First-principles data

Q: What does PBEsol give for Na₃PuO₄ (Fmmm)?
A: The net magnetic moment μ is 0.38 μB/atom.

Task: estimate the r²SCAN+rVV10 result for Ti₃SnS₅Se₃ (P3m1) (lattice fixed to that of Hf₃SnS₅Se₃).
Answer: computed direct band gap 0.264 eV

Q: What does r²SCAN give for Ca₂Au₄GaGe₃ (P4̄m2)?
A: The unit-cell edge length a is 4.321 Å, the c-axis length is 10.90 Å, the calculated density is 9.425 g/cm^3, the ⟨dNN⟩ is 2.698 Å, the minimum distance from Ca to its nearest neighbors is 3.270 Å and the maximum distance from Ca to its first-shell neighbors is 3.547 Å.

Q: What does r²SCAN give for Al₃B₂P₅ (I4̄m2)?
A: The computed bandgap is 0.86 eV.

Task: estimate the PBEsol result for C₄H₇BrINTe₂ (Cc) (at 9 GPa).
Answer: effective mass of electrons 0.85 m₀

Q: What does HSE06+D3(BJ) give for C2H16B9N (P21)?
A: The computed direct band gap is 4.534 eV.

Q: What does HSEsol give for CsUTiTe₅ (Pmma)?
A: The maximum local spin moment is 2.196 μ_B.

Q: What does r²SCAN give for SnSi₂O₆ (C222)?
A: The calculated density is 3.091 g/cm^3, the ⟨dNN⟩ is 1.646 Å, the unit-cell edge length a is 5.188 Å, the lattice constant b is 9.554 Å, the c-axis length is 5.870 Å and the mean Sn-site bond distance (CN = 4) is 1.923 Å.